crystal	space group	functional	total magnetic moment per atom [μB/atom]
Y3Mg4Ru2	I4/mmm	PBEsol	0.0
AgMgF5	C2/c	r2SCAN	0.0